Computed values

Q: What does r²SCAN+rVV10 give for Sc5GeTe4 (R-3m)?
A: The heat of formation is -1.26 eV atom⁻¹.

Q: What does r2SCAN give for AlB2-type NbB2 (P6/mmm)?
A: The Fermi velocity (RMS average) is 8.96 10⁵ m/s, the a-axis plasma frequency is 8.59 eV, the plasma frequency for light polarized along b is 8.59 eV and the c-axis plasma frequency is 8.88 eV.

Q: What does HSE06 give for Mg3CdO4 (Pmn21)?
A: The theoretical direct gap Eg^dir is 3.88 eV.

Task: estimate the HSEsol result for BIBO (BiB3O6).
Answer: theoretical direct gap Eg^dir 5.84 eV, volumetric mass density 4.96 g/cm³ and decomposition energy (negative if stable) 36 meV atom⁻¹
As measured, it has a density of 4.9 g/cm³.

Q: What does r2SCAN give for Y2Co2I(0001) (P63/mmc, hexagonal)?
A: The work function Φ is 3.45 eV.

Q: What does r²SCAN+D4 give for Sb8S3 (R-3m, rhombohedral)?
A: The average interband ε2 from 800 to 2500 nm is 18.2.

Task: estimate the HSE06 result for 2H delafossite CuAlO2.
Answer: theoretical direct gap Eg^dir 3.94 eV, volumetric mass density 5.11 g/cm³ and decomposition energy (negative if stable) -35 meV atom⁻¹
Experimentally, CuAlO2 (rhombohedral, R-3m) has a density of 5.104 g/cm³ (X-ray).

Task: estimate the r²SCAN+rVV10 result for K3SbS4 (I-43m, cubic).
Answer: wavenumber of the lowest optical phonon at the Γ point 70 1/cm, wavenumber of the highest vibrational mode at the Brillouin zone center with TO–LO splitting 378 1/cm and average frequency of the IR-active modes 93 1/cm

Task: estimate the Meep, on r²SCAN result for B20 CoSi (P213, cubic).
Answer: wire-grid polarisation extinction ratio for 248 nm light 44.7 dB and transmittance of the wire-grid polariser at a wavelength of 248 nm 35 %

Q: What does PBEsol give for chalcopyrite MgGeP2 (temperature: 300)?
A: The lattice thermal conductivity κl parallel to c at room temperature from Boltzmann transport calculations with the PBEsol functional is 17.61 W/(m·K).

Q: What does r²SCAN+rVV10, averaged at 300 K give for Bi2Sn3Te6 (R-3m, rhombohedral)?
A: The ⟨mh*⟩ is 0.33 m_0.

Task: estimate the r2SCAN result for Zn2Ti5N3 (R-3m).
Answer: heat of formation -1.30 eV atom⁻¹

Q: What does HSE06 give for Mn2CrO4 (C2/c)?
A: The theoretical direct gap Eg^dir is 2.73 eV.

Q: What does AMSET without the carriers' screening of phonons (r²SCAN's bands fitted to HSE06's, with spin-orbit coupling) give for Al2Te2Se (Imm2, orthorhombic)?
A: The fraction of electron scattering due to polar phonons in the pure crystal at 600 K is 88 %, the thermoelectric power factor (PF) anisotropy ratio, best/worst axis, with electron doping optimised for the best axis (AMSET, T = 600 K) is 1.6, the peak n-type thermoelectric power factor S²σ at 600 K along the most favorable axis, from AMSET is 39.0 μW/(cm K²), the electrical conductivity at an electron concentration of 10¹⁹ cm⁻³ and 600 K (AMSET) is 38 S/cm and the μe (n = 10¹⁹ cm⁻³, 600 K, AMSET) is 24 cm²/(V s).

Task: estimate the r²SCAN, at 300 K with vibrations result for Zr3Mn2Ga6 (Pmmn, orthorhombic).
Answer: equilibrium volume at room temperature (r2SCAN + phonons) 17.19 Å³ per atom

Q: What does r2SCAN give for ZrTaN2 (P4/mmm, tetragonal)?
A: The minimum principal-axis plasma energy ħω_p,min is 9.68 eV, the middle principal plasma frequency normalised by the highest is 1, the fraction of incident solar radiation absorbed by a flat surface is 10 %, the luminous transmittance in daylight (10 nm film) is 43 %, the plasmonic quality factor −ε1/ε2 at 633 nm is 4.70 and the reflectivity at 633 nm is 92 %.

Task: estimate the r²SCAN+rVV10 result for Tl3AsSe3 (Cm, monoclinic).
Answer: heat of formation -0.11 eV atom⁻¹

Task: estimate the r²SCAN+rVV10 result for Ag3CuCl4 (Pmn21, orthorhombic).
Answer: volumetric mass density 4.89 g/cm³, decomposition energy (negative if stable) 58 meV atom⁻¹ and energy of cohesion 2.97 eV atom⁻¹

Q: What does HSE06 give for Hg2SiO4 (Pnma, orthorhombic)?
A: The heat of formation is -1.35 eV atom⁻¹.

Task: estimate the r²SCAN+rVV10 result for MgB2O4(010) (Pbcn, orthorhombic).
Answer: surface energy per unit area 0.85 J/m^2

Task: estimate the r2SCAN result for Co3Al4 (R-3m, rhombohedral).
Answer: rigidity modulus 93 GPa and elastic modulus (E) 227 GPa

Q: What does phonons alone in PBEsol, with the spins held in order, at 300 K give for Co3Ni (Pm-3m)?
A: The electron mean free path due to electron-phonon scattering at room temperature is 67.3 nm and the electron-phonon resistivity ρe-ph at room temperature is 2.03 μΩ-cm.

Q: What does r2SCAN give for Ti6RhGa5 (P4/mmm, tetragonal)?
A: The average volume per atom is 15.4 Å³ per atom.

Q: What does Boltzmann equation in r²SCAN+U give for NiV3O8 (P1)?
A: The wave-like tunneling fraction of the lattice thermal conductivity at room temperature from the Boltzmann transport equation with r2SCAN+U is 12.00 % and the average frequency-normalised phonon broadening at room temperature at the r2SCAN+U level is 3.3 %.